crystal; symmetry; functional; result
K3Zn2F7; I4/mmm; r²SCAN+D3(BJ)-ATM; "lowest ω_opt(Γ) (< 0 if imaginary) 64.71 cm^-1; average ε_∞ 2.170; long-wavelength index of refraction (isotropic average) 1.473; Δn (n_e − n_o) -0.006"
PbCd2Te3; #9; DFT (PBEsol); ΔH_f -0.27 eV per atom